DFT results

| compound | symmetry | case | theory | remark | electronic DOS in a window of about ±0.4 eV centered on the Fermi energy [states/eV per atom] |
|---|---|---|---|---|---|
| rhombohedral ordered Ta0.5Nb0.5W2.5Mo0.5 | R3m, rhombohedral | - | DFT (r2SCAN) | - | 0.415 |
| 3C-silver | - | substitutional Pd dopant, 12.5% Pd-doped | optB88-vdW | doubtful | 0.267 |
| hexagonal zirconium nitride | P63/mmc, hexagonal | neutral Zr vacancy, supercell of 36 atoms | DFT (LDA) | - | 0.275 |
| rhombohedral ordered InAs0.4Sb0.6 | R3m, rhombohedral | - | DFT-PBEsol | doubtful | 0.063 |
| trigonal In2GaTe3 | P-3m1, trigonal | - | DFT-PBE | - | 0.418 |
| monoclinic VW2Si6 | C2/m, monoclinic | - | DFT-PBEsol | - | 0.275 |
| tetragonal LiZrPt6 | P4/mmm, tetragonal | - | DFT-PBE | - | 0.720 |
| WNbTe4 | - | neutral Te vacancy (next to 1 Nb and 2 W) in a sheet, supercell of 36 atoms | DFT-PBEsol | - | 0.613 |